Computed values

| crystal | system | method | remark | result |
|---|---|---|---|---|
| a-InGaZnO (In:Ga:Zn = 1:1:4) | Zn atom (bonded to 5 O; to 4 O without the defect; 3.61 Å from the defect) at interstitial H (charge -1; as a hydroxyl; nearest metals Ga at 2.5 Å, Zn at 2.7 Å, In at 2.8 Å, Ga at 3.4 Å and Zn at 3.6 Å) | HSE06 on r²SCAN geometries | such values missed their lab check; a learned potential made the glass; metals trap two of the electrons, and in HSE06 such forms are almost never as stable as charge +1; includes a lasting rearrangement of the glass | quadrupole coupling C_Q of ⁶⁷Zn 27.7 MHz |
| NH3/fluorinated β-Ga2O3(010) (F_t 2.9 nm⁻², F_br 8.7 nm⁻²) | non-dissociative adsorption, θ = 0.73 nm⁻² | RPA+rSE@PBEsol//r²SCAN+rVV10 | not checked against measurements; the surface is metastable, as it has a lower form; a bond of the surface opens | adsorption energy (negative if bound) -2.06 eV |
| loss of neutral AsH3 from ZnCl2(AsH3)⁻ to form ZnCl2⁻ in the gas phase | - | ωB97M-V//ωB97X-D3(BJ) | not checked against measurements | dissociation energy at 0 K 0.11 eV |
| clean (110) surface of molybdenum | MoCl5 adsorbed on a full inhibitor layer of pyrrole (bound by pyrrole → C4H4N* + ½ H2; 4.6 per nm²), less one molecule per cell,, A = 1.54 nm² per cell | rev-vdW-DF2//r²SCAN+rVV10 | not checked against measurements; the inhibitors move aside, over an unknown barrier | molecular adsorption energy (negative if bound) -2.95 eV |